Calculated properties

Task: estimate the DFT-HSE06 result for a (11-20) film of Co2IrNi (t ≈ 8 Å, outermost Co atoms replaced with Rh).
Answer: density of states within about 0.2 eV of the Fermi level 0.289 states/eV per atom, spin polarisation near the Fermi level -13.64 % and largest spin moment on one atom 2.293 μB